First-principles data

At the HSE06 ΔSCF on r2SCAN geometries level, the complex formed by a magnesium-on-hafnium substitution and a titanium-on-hafnium substitution in m-HfO2 (charge 0, atom: Ti with 6 O at 1.92 to 2.30 Å, part of the defect) (remark: such values missed their lab check, which had only other elements) shows a core-level Ti 2p binding-energy shift (relative to Ti on Hf's site at charge 0) of -0.17 eV.
According to HSE06, Ta on Hf's site next to Y on Hf's site in HfZrO4 in Pc (polar orthorhombic phase, Hf and Zr in alternate (001) planes, charge +1, spin 1/2, about C1 symmetry, nucleus: O with 2 Hf at 2.12 to 2.21 Å, 1 Zr at 2.28 Å and 1 O at 2.33 Å, with the most spin) (remark: a lower, rearranged state exists) has a principal ¹⁷O hyperfine value (smallest in size) of 33.6 MHz, a principal ¹⁷O hyperfine value (middle in size) of 35.1 MHz, a principal ¹⁷O hyperfine value (largest in size) of -234 MHz and a core-polarization part of the isotropic ¹⁷O hyperfine coupling of 77.0 MHz.
At the rev-vdW-DF2 level, a single Na adatom on H-terminated Si(111) (one H per surface Si atom) (remark: the same calculation in r2SCAN+rVV10 missed its lab check on metal adatoms) shows an adsorption energy from the free atom (negative if bound) of -0.733 eV.
According to optB88-vdW//rev-vdW-DF2, the reaction Ru(dmbd)(CO)3* + O* → Ru(CO)3* + CH3C(CH2)C(CH3)CH2O* on Ru(10-15) precovered with 5.9 O per nm² (1.69 nm² cell, dmbd: 2,3-dimethylbutadiene) (remark: the same calculation in rev-vdW-DF2 missed its lab check on clean surfaces' barriers; the layer rearranges into a higher form than its reference, and a lower one may exist; the search may have missed a lower arrangement of the layer; the clean surface was searched harder than the layer; only an estimate, as no saddle converged; it binds differently on the clean surface; the clean surface's cell may differ in width) has an energy of the transition state less that on the clean surface, both relative to the gas of 2.34 eV.
At the r2SCAN on r2SCAN+rVV10 geometries level, intact adsorbed EtOH on clean β-Si3N4(10-10) surface (coverage 0.76 × 10¹⁴ cm⁻²) (remark: a bond of the surface opens) shows a shift of the vacuum level by the adsorbate (relative to the adsorbate-free surface) of -1.39 eV.
At the transition-state theory on HSE06-D3(BJ)//r2SCAN+rVV10 level, the reaction O-SnCl* + Sb(SiMe3)3 → O-Sn(Sb(SiMe3)2)* + SiMe3Cl (ligand swap with a co-reactant; following O-H* + SnCl2 → O-SnCl* + HCl; the grafted Sn is bonded to one O and one OH of the surface) on α-cristobalite SiO2(101) with 4.9 single silanols per nm² (1.63 nm² cell) (remark: not checked against measurements) shows a log10 of the rate constant of crossing the barrier in s⁻¹ (from the adsorbed state, 100 °C) of -6.1, a log10 of the rate constant of crossing the barrier in s⁻¹ (from the adsorbed state, 200 °C) of -2.2, a log10 of the rate constant of crossing the barrier in s⁻¹ (from the adsorbed state, 300 °C) of 0.3 and a log10 of the rate constant of crossing the barrier in s⁻¹ (from the adsorbed state, 400 °C) of 2.1.
According to r2SCAN+rVV10, the etch step F2(g) → F (on a further Ge and a further Ge) + F (on the site's neighbour Ge), with the surface's Ge-Ge parted (the first reaction of F2 near the Ge-Ge back bond of (*Ge)2(*GeH)GeF) on Ge(100)(2×1) with two H atoms per dimer (one on each Ge) (in-plane cell area of 1.28 nm²) has a change in the cell's outward dipole (with the products adsorbed, from the surface before the step) of -0.07 e Å.
According to HISS, W on In's site next to a vacancy of Ga in InGaZnO4 in P2/m (with its cations ordered, on the In site with 6 O neighbours at a mean 2.19 Å, net spin 0 μB at charge 0 and 1 μB at charge -1, in a metastable form at charge 0) (remark: the same atoms are lower as another defect; such barriers missed their lab check, and real ones can be far lower) has a classical capture barrier from the configuration-coordinate curves (electron capture at charge 0) of 0.03 eV, a Marcus capture barrier (electron capture at charge 0) of 0.03 eV, a classical capture barrier from the configuration-coordinate curves (hole capture at charge -1) of 1.07 eV and a Marcus capture barrier (hole capture at charge -1) of 0.81 eV.
At the HSE06 level, the complex formed by a silicon-on-aluminum substitution and a zinc-on-aluminum substitution in α-Al2O3 (charge -1, spin 1/2, about C1 symmetry, nucleus: Zn with 6 O at 1.92 to 2.20 Å, part of the defect, 3.48 Å from the atom with the most spin) (remark: this charge is never the stable one; the isotropic part lacks core polarization) shows a principal ⁶⁷Zn hyperfine value (smallest in size) of 6.49 MHz, a principal ⁶⁷Zn hyperfine value (middle in size) of 6.59 MHz and a principal ⁶⁷Zn hyperfine value (largest in size) of 7.32 MHz.
According to ωB97M-V/SMD//B3LYP-D4, transition state 2 of the aqueous-phase In(OH)2(H2O)-SbH2 + HBr reaction (In–Sb scission, cluster model of InSb) (3 further explicit waters, etchant at 1 mol/L, its parts already together, a path on which the metal first binds the new group; at this point: H transfer) has a In-Sb Wiberg bond order (bond to the leaving group) of 0.79, an intrinsic atomic orbital charge on the central In of 1.16 e and an intrinsic atomic orbital charge on the leaving Sb of 0.41 e.
According to rev-vdW-DF2, the reaction Ni(tmeda)Cl2* + Al(CH3)2* → Ni(tmeda)Cl* + Al(CH3)2Cl* on Ni(111) (tmeda: tetramethylethylenediamine) (remark: this method missed its lab check; the path may rise further; only an estimate, as no saddle converged; the top lies below the separated reactants or products) has an activation barrier from the separately adsorbed reactants of -0.14 eV.
According to rev-vdW-DF2, the reaction IrF6* → IrF5* + F* on Ir(111) precovered with 5.8 CO per nm² (1.03 nm² cell) (remark: this method missed its lab check on clean surfaces' barriers) has an activation barrier from the adsorbed reactant of 0.11 eV and an energy of the transition state relative to the gas-phase reactant of -2.17 eV.